First-principles data

| Formula | Case | Method | Remark | ¹⁷O quadrupolar coupling constant C_Q [MHz] |
|---|---|---|---|---|
| low-density amorphous InGaZnO₄ (5.53 g/cm³) | O atom (bonded to 1 In, 1 Ga and 2 Zn; 3.01 Å from the defect) at interstitial H (charge -1; as H on metal; nearest metals Zn at 1.7 Å, Zn at 1.9 Å, Zn at 2.1 Å, Ga at 2.7 Å and Zn at 2.7 Å) | LAK on r²SCAN geometries | such values missed their lab check; a learned potential made the glass; usually not the lowest form at this charge | 3.16 |